Compound	Symmetry	Case	Method	Calculated minimum vertical band gap [eV]
MgO6Sn5	P4mm	4 GPa	HSE06@PBE	1.949
BInN2	R3m	-	HSE06	1.949